Calculated properties

Crystal  Symmetry  Functional  Calculated energy gap [eV]
BaGa6  Cmcm  HSEsol  0.0